{"formula": "monoclinic HfSbTe4", "sg": "P2/m", "xc": "PET-OMAD-S (machine-learned potential)", "remark": "doubtful: it includes the strain energy of another functional's geometry", "energy relative to the C2/m order with 67% unlike pairs [meV/atom]": 6.562}
{"formula": "Au2CdGeTe4", "sg": "Fmm2", "xc": "DFT (r2SCAN)", "lattice constant a [Å]": 9.007, "lattice constant b [Å]": 9.008, "lattice constant c [Å]": 12.47, "density [g/cm³]": 7.153, "mean distance to the nearest neighbour [Å]": 2.697}